Crystal & Symmetry & Method & Remark & Formation energy [eV/atom] \\
\hline
Ag1 Au4 Pd4 & I4/mmm, no. 139 & mBEEF & doubtful: it includes the strain energy of another functional's geometry & -0.09 \\
Al3 Ga1 P1 Sb3 & Pm, no. 6 & HSE06 & doubtful: it includes the strain energy of another functional's geometry & -0.30 \\
As1 K5 Li1 Sb1 & R3m, no. 160 & MACE-MPA-0 (machine-learned potential) & - & -0.39 \\
Ag4 Ca1 Zn2 & I4/mmm, no. 139 & PBEsol & - & -0.18 \\
Ga1 Pd1 Sc3 Sn1 & I4/mmm, no. 139 & PBEsol & - & -0.71 \\
LiSnAs & R-3m & LDA & - & -0.39 \\
Cu2 Se3 Si1 & Imm2, no. 44 & r2SCAN+D3(BJ)-ATM & - & -0.34 \\
C1 Hf5 N4 & I4/mmm, no. 139 & r2SCAN+SOC & doubtful: it includes the strain energy of another functional's geometry & -1.76 \\
Hg2Zn8S2Te5Se3 & C2 & r2SCAN & - & -0.59 \\
As1 Sc1 Te1 & Pnma, no. 62 & vdW-DF3-opt2 & doubtful: it includes the strain energy of another functional's geometry & -1.03 \\
Cu1 O6 Ru1 Sr2 & R3, no. 146 & r2SCAN & doubtful: the cell isn't fully relaxed & -1.92 \\
Br6 Cl1 I1 Mg2 Rb4 & C2/m, no. 12 & PET-OMAD-S (machine-learned potential) & - & -1.74 \\
Co2 Ga1 Sn3 & Fmm2, no. 42 & r2SCAN & - & 0.07 \\
Bi4 Cs1 K1 Mg4 Na2 & I4mm, no. 107 & PET-MAD-S 1.6+D3(BJ) (machine-learned potential) & - & -0.56 \\
Ca2 Cd1 I6 & P$\bar{3}$1m, no. 162 & LDA & doubtful: it includes the strain energy of another functional's geometry & -1.70 \\
Y3Ge4 & Cmcm & PET-MAD-S 1.6 (machine-learned potential) & - & -0.88 \\